Simulation summary

crystal; space group; theory; result
AgInSe4Si; I-4, no. 82; r2SCAN+rVV10; "shortest Si–Se bond length 2.28 Å; shortest In–Se bond length 2.60 Å; shortest Ag–Se bond length 2.63 Å"
TiNb3Sn2B2; P3m1; r²SCAN; "shortest Ti–B bond length 2.22 Å; shortest Nb–B bond length 2.26 Å; shortest Ti–Sn bond length 2.96 Å; shortest Nb–Sn bond length 2.97 Å"
C2SbSnTi4; P-6m2, no. 187; r²SCAN; "shortest Ti–C bond length 2.15 Å; shortest Ti–Sb bond length 2.88 Å; shortest Ti–Sn bond length 2.96 Å"
PdScY2; P4/mmm, no. 123; r²SCAN; "shortest Y–Pd bond length 3.02 Å; shortest Y–Sc bond length 3.47 Å"
(H3O)2SiF6·2H2O; P21/c; r2SCAN+rVV10; "shortest H–O bond length 0.98 Å; shortest H–F bond length 1.59 Å; shortest Si–F bond length 1.67 Å"
MgO6TeV; P-31c, no. 163; r²SCAN; "shortest Te–O bond length 1.93 Å; shortest V–O bond length 1.93 Å; shortest Mg–O bond length 2.16 Å"
Ca3Ce2HfP6; C2/m, no. 12; r²SCAN; "shortest Hf–P bond length 2.69 Å; shortest Ce–P bond length 2.82 Å; shortest Ca–P bond length 2.91 Å"
Y3ZnIn3; C2/m; r²SCAN; "shortest Zn–In bond length 2.67 Å; closest In–In contact distance 2.87 Å; shortest Y–In bond length 3.13 Å"
AlSn3Ti12; Pmmm, no. 47; r²SCAN; "closest Ti–Ti contact distance 2.47 Å; shortest Ti–Al bond length 2.85 Å; shortest Ti–Sn bond length 2.91 Å"
AcBO3; Pnma, no. 62; r²SCAN; "shortest B–O bond length 1.37 Å; shortest Ac–O bond length 2.55 Å"
Mn3P2Sr; C2/m, no. 12; r²SCAN; "shortest Mn–P bond length 2.36 Å; shortest Sr–P bond length 3.12 Å"
Al2Cs2Mo6O24Zr; P-1, no. 2; r²SCAN; "shortest Mo–O bond length 1.71 Å; shortest Al–O bond length 1.88 Å; shortest Zr–O bond length 2.08 Å; shortest Cs–O bond length 3.17 Å"